{"formula": "CaSbF5", "sg": "No. 9", "case": "(010) surface plane", "xc": "r²SCAN", "ionization potential [eV]": 7.57}
{"formula": "K2ThO3", "sg": "No. 15", "case": "(13-3) surface plane", "xc": "r²SCAN+rVV10", "ionization potential [eV]": 3.55}
{"formula": "K2SnSe3", "sg": "No. 2", "case": "(101) surface plane", "xc": "r²SCAN+rVV10", "ionization potential [eV]": 5.13}
{"formula": "LaZn3As3", "sg": "Pnma", "case": "(100) surface", "xc": "r²SCAN+D4", "ionization potential [eV]": 4.56}
{"formula": "Y2N", "sg": "No. 166", "case": "(0001) surface plane", "xc": "r²SCAN", "ionization potential [eV]": 3.79}
{"formula": "NaScHfO4", "sg": "No. 26", "case": "(010) surface plane", "xc": "r²SCAN", "ionization potential [eV]": 6.41}
{"formula": "Gd2HgS4", "sg": "No. 122", "case": "(110) surface plane", "xc": "r²SCAN", "ionization potential [eV]": 6.44}
{"formula": "Ge2As2Te5", "sg": "No. 164", "case": "(0001) surface plane", "xc": "r²SCAN+rVV10", "ionization potential [eV]": 4.87}